Calculated properties

TaRuN2 (space group Pmm2) was studied in PBEsol, where its lowest optical phonon at the zone centre (negative if imaginary) equals 35.49 cm⁻¹. MgPb2Zn2S5 (space group R3m) was studied in optB86b-vdW, where its mean electron effective mass equals 0.25 electron masses. Ga2In2N3As (space group Cm) was studied in PET-OMat-S (machine-learned potential), where its shear modulus (Hill average) equals 42.06 GPa, its Young's modulus (Hill average) equals 108.9 GPa, its Poisson's ratio (Hill average) equals 0.295, its Vickers hardness (empirical estimate) equals 6.351 GPa, its longitudinal speed of sound in a polycrystal equals 4.869 km/s and its transverse speed of sound in a polycrystal equals 2.627 km/s. Within HSE06, Mg4HfSiO8 (space group F-43m) is found to have a theoretical smallest direct gap of 6.186 eV. Within r2SCAN, VTi2W3 (space group P4/mmm) is found to have a density of 12.55 g/cm³, a mean distance to the nearest neighbour of 2.692 Å, a lattice constant a of 3.107 Å, a lattice constant c of 9.567 Å and a mean distance from the Ti site to its 14 nearest neighbours of 2.913 Å. Within PET-MAD-S 1.6 (machine-learned potential), GaAl4P2As3 (space group Imm2) is found to have a formation energy of -0.62 eV per atom. Within rev-vdW-DF2, LiSi (lithium monosilicide) (space group P3m1) is found to have a density of states within about 0.2 eV of the Fermi level of 0.082 states/eV per atom. In3Al2P2As3 (space group Imm2) was studied in HSE06, where its lowest optical phonon at the zone centre (negative if imaginary) equals 49.91 cm⁻¹. Within PBEsol, Ge2Sn5Si (space group Cmm2) (ε_biax = +1.5% in the (001) plane) is found to have a lowest optical phonon at the zone centre (negative if imaginary) of 41.25 cm⁻¹. AgAuSn (space group R-3m) was studied in PET-OMAD-S (machine-learned potential) (remark: without LO-TO splitting), where its highest zone-center phonon frequency equals 175 cm⁻¹. Ti2VSn (space group P4/mmm) was studied in PET-OMat-S (machine-learned potential), where its volume equals 17.2 Å³ per atom. TiNbP2 (space group R3m) was studied in HSE06, where its density of states within about 0.2 eV of the Fermi level equals 0.492 states/eV per atom and its mean Fermi velocity equals 4.476 10⁵ m/s.